Calculated properties

Within r2SCAN+rVV10, defect stannite zinc indium selenide is found to have an average Bader charge of Zn of 0.80 e, an average Bader charge of In of 1.13 e and an average Bader charge of Se of -0.76 e. Within r²SCAN, Y3Ni2PdIn3 in P-62m (remark: metallic, and in good metals electrons carry most of the heat) is found to have a ratio of bulk to shear moduli (K/G) of 2.72, a longitudinal sound velocity vL of 4.33 km/s, a vt of 2.15 km/s, a vm of 2.41 km/s, a θD of 262 K and a lower limit of lattice thermal conductivity of 0.64 W/(m·K). trigonal TaMoC in No. 156 was studied in r²SCAN, where its λ at the reflectance dip equals 480 nm and its reflectance at the dip minimum equals 47 %. KPtIO6 in P312 was studied in HSE06, where its calculated smallest direct band-gap energy Eg,dir equals 3.93 eV, its calculated band gap in the presence of spin-orbit coupling equals 3.69 eV and its calculated lowest direct bandgap including spin-orbit interaction equals 3.69 eV.